According to r2SCAN+rVV10, the Al(110) surface carrying 6.7 adsorbed oxygen atoms per nm², with no termination before adsorption (cell area 0.90 nm²) (remark: a rebuilt layer, which a real surface needn't reach; from a provisional projection) has a mean ICOHP of the intact Al–Al back bonds before modification, for surface Al bonded to 1 O of the added atoms of -2.06 eV and a mean ICOHP per intact Al–Al back bond in the modified surface, surface Al carrying 1 added O of -1.70 eV.
At the r2SCAN+rVV10 level, Al2O3 (amorphous, initially bare) after HF adsorption to a surface coverage of 2.7 per square nanometer (cell area 1.11 nm²) (remark: a rebuilt layer, which a real surface needn't reach; from a provisional projection; one patch of a glass that a learned potential made) shows a pre-modification mean ICOHP of the back bonds to Al that survive, at surface O that becomes bonded to 1 added H of -7.50 eV and a ⟨ICOHP⟩ of intact O–Al backbonds, after modification, surface O with 1 added H of -5.19 eV.
At the r2SCAN+rVV10 level, NiAl (110) surface, bare before adsorption, with 13.0 × 10¹⁴ N atoms/cm² adsorbed (cell area 0.92 nm²) (remark: a rebuilt layer, which a real surface needn't reach; from a provisional projection) shows a ⟨ICOHP⟩ of intact Ni–Al back bonds before modification (lifted surface Ni bearing 2 added N) of -1.63 eV and a mean post-modification ICOHP of the unbroken back bonds to aluminum for a lifted surface nickel atom bonded to 2 of the added nitrogen atoms of -1.12 eV.
According to r2SCAN+rVV10, initially clean AlN(10-10) with 2.2 adsorbed HCl molecules per nm² (cell area 0.93 nm²) (remark: from a provisional projection) has a pre-modification mean ICOHP of the back bonds to Al that survive, at surface N that becomes bonded to 1 added H of -6.81 eV and a ⟨ICOHP⟩ of intact N–Al backbonds, after modification, surface N with 1 added H of -5.52 eV.